Task: estimate the r2SCAN meta-GGA result for Be on B's site next to Be on B's site in BN in F-43m (in its lowest form at each charge) (remark: the pair may not be bound; not checked against measurements).
Answer: V_rel (q = -2, E_F = VBM) 5.8 Å³, V_rel (q = -2, E_F = CBM) 4.8 Å³, lowest (most negative or least positive) strain derivative of the formation energy among defect orientations, (001) biaxial tension, charge state -2, Fermi level at the valence band maximum -232 meV/%, maximum dE_f/dε over defect orientations for biaxial tensile strain in the (001) plane, q = -2, E_F at the VBM -209 meV/%, minimum ∂E_form/∂ε over orientations, uniaxial tension along [110] with lateral relaxation, charge state -2, Fermi level at E_v -117 meV/% and maximum strain derivative of the defect formation energy over orientations, uniaxial tension along [110], charge state -2, Fermi level at the VBM -98 meV/%

Task: estimate the DD-r2SCAN result for B on Be's site next to B on Be's site in wurtzite BeO in P63mc (in its lowest form at each charge) (remark: not checked against measurements).
Answer: relaxation volume in charge state 0 2.3 Å³, dE_f/dε for biaxial strain in the (001) plane, tension positive, q = 0 -79 meV/%, lowest slope of formation energy vs. tensile strain among defect orientations, uniaxial stress along [100], charge 0 -183 meV/% and rate of change of the formation energy with uniaxial-stress tensile strain along [100], q = 0, highest value over orientations 81 meV/%